First-principles data

Task: estimate the DFT (PBEsol) result for a sheet of Sb2SeTe2 (-1% uniaxial strain along a shortest lattice vector) (remark: without LO-TO splitting).
Answer: highest Γ-point phonon frequency 188 1/cm

Task: estimate the DFT-LDA result for TiZrNbO6 in #156.
Answer: magnetic moment 0.10 μB/atom

Q: What does SevenNet-0 (machine-learned potential) give for NbZrBaKO6 in #216 (+0.8% biaxial strain in the (001) plane)?
A: The average volume per atom is 14.6 A^3/atom.

Task: estimate the DFT (PBE) result for a sheet of SnBr2.
Answer: CBM depth below vacuum 4.17 eV